Simulation summary

Task: estimate the DFT-PBEsol result for TiPt2Al intermetallic (space group Fm-3m, #225) (cell parameters taken from TiCu2Al).
Answer: density of states within about 0.2 eV of the Fermi level 0.810 states/eV per atom and mean Fermi velocity 4.146 10⁵ m/s

Task: estimate the vdW-DF2 result for Mn3Pb intermetallic (space group P6_3/mmc, #194).
Answer: density of states within about 0.2 eV of the Fermi level 1.231 states/eV per atom, spin polarisation near the Fermi level 42.86 % and largest spin moment on one atom 1.519 μB

Task: estimate the DFT-PBEsol result for SnGe2C (space group R3m, #160) (-2% isotropic strain within the (0001) plane).
Answer: density of states within about 0.2 eV of the Fermi level 0.109 states/eV per atom, Drude plasma energy (mean over directions) 1.520 eV, Drude plasma energy (in the basal plane) 1.656 eV, Drude plasma energy (along c) 1.200 eV, resistivity times mean free path, ρλ (mean over directions) 90.67 10⁻¹⁶ Ω m² and resistivity times mean free path, ρλ (in the basal plane) 78.61 10⁻¹⁶ Ω m²

Task: estimate the DFT-HSE06 result for TiMoCN (space group R-3m, #166).
Answer: density of states within about 0.2 eV of the Fermi level 0.381 states/eV per atom